Q: What does SCAN+rVV10 give for BaMg3Te4 (space group Pm-3m) (remark: doubtful: the cell and its end members may not have kept one structure)?
A: The energy of mixing ΔE_mix (reference states: BaTe and MgTe, both in space group Fm-3m) is 247.1 meV/atom.